DFT results

* Ru2Si–Si(111) interface, with segregated Sb: r2SCAN meta-GGA interface energy 0.31 J/m²
* Pm-3m ScAl3(100) on I4/mcm KN3(112): r²SCAN+rVV10 (remark: this method failed a lab check: work of separation) work of separation 0.61 J/m²
* amorphous TaYO4 on GaSb: dielectric-dependent PBE0 (remark: a learned potential made the glass; this method failed its lab check) theoretical insulator gap 5.931 eV
* RuAl(110)–ThH2-type Pt2Si(112) interface: r²SCAN+rVV10 spacing 2.05 Å
* arsenene/In2Se3-oct vdW heterojunction: r²SCAN+rVV10 binding energy 12.87 meV/Å², spacing 3.495 Å, interface dipole -0.219 eV
* Hf(10-11) [P63/mmc]/NdScO3(001) [Pnma] interface: r²SCAN+rVV10 shortest distance across 2.09 Å, interface dipole 1.96 eV
* TaIr–diamond(001) interface: r2SCAN meta-GGA interface energy 4.07 J/m²
* LaCuO2(01-12) [R-3m]/RbSmSe2(11-20) [R-3m] interface: r²SCAN+rVV10 work of separation 1.05 J/m², shortest distance across 2.28 Å, interface dipole -0.74 eV
* P4/mmm FePt(001) on I41/a CaMoO4(001): r²SCAN+rVV10 with HSE06 band edges (remark: this method failed a lab check: a barrier's change between two metals on one substrate) electron barrier 0.73 eV, hole barrier 4.09 eV
* I41/amd Sn(100) on I-42d AgGaSe2(101): r²SCAN+rVV10 (remark: this method failed a lab check: work of separation) work of separation 0.66 J/m²
* phosphorene on antimonene: HSE06 with r²SCAN's spin-orbit shift theoretical lower sheet's gap 1.466 eV, theoretical upper sheet's gap 1.554 eV
* largely disordered La3Pt/a-ZrO2 stack, interfacial oxygen 2 nm⁻²: r²SCAN with HSE06 band edges (remark: a learned potential made the glass; doubtful) hole barrier 4.389 eV
* SiO2(amorphous)/HfO2(largely crystalline) with a layer of NdO_x: r²SCAN with HSE06's opening (remark: a learned potential made the glass; 4f levels left out) theoretical slab gap 4.912 eV
* Gd2O3(110) [Ia-3]/HfS2(0001) [P-3m1]: r²SCAN+rVV10 with HSE06 band edges (remark: 4f levels left out) valence offset (film less substrate) 0.55 eV, conduction offset (film less substrate) 4.10 eV
* crystalline Ta3ScC4/a-Al2O3 stack, interfacial oxygen 2 nm⁻²: r2SCAN meta-GGA (remark: a learned potential made the glass; this method failed its lab check) effective work function 5.380 eV
* VPd2–CdTe(001) interface: r²SCAN with HSE06 band edges (remark: this method failed its lab check) electron barrier 0.37 eV, hole barrier 0.87 eV
* Pt3Hf/a-SiO2 stack: r2SCAN meta-GGA (remark: a learned potential made the glass) effective work function 4.681 eV, work function of the parted electrode 4.776 eV, unrelaxed work of separation 0.748 J/m²
* VNi2–Ge(110) interface: r2SCAN meta-GGA interface energy 0.74 J/m²
* amorphous Nb2O5 on InGaAs2: dielectric-dependent PBE0 (remark: a learned potential made the glass; this method failed its lab check) theoretical insulator gap 5.268 eV
* Fd-3m ZrW2(100) on P-31m CaSb2O6(10-12): r²SCAN+rVV10 (remark: this method failed a lab check: work of separation) work of separation 3.91 J/m²
* YIn–O-terminated diamond(001) interface: r²SCAN with HSE06 band edges (remark: this method failed its lab check) electron barrier 4.58 eV, hole barrier 0.72 eV
* Ti2Pd–diamond(001) interface: r2SCAN meta-GGA interface energy 2.75 J/m²
* 4H-SiC/a-Y0.8Ta0.2O1.7 interface: r²SCAN with hybrid band edges (remark: a learned potential made the glass) hole barrier 2.632 eV
* Ba2CaWO6(112) [I4/m]/CuInSe2(110) [I-42d] interface: r²SCAN+rVV10 work of separation 0.79 J/m², shortest distance across 1.93 Å, interface dipole -1.17 eV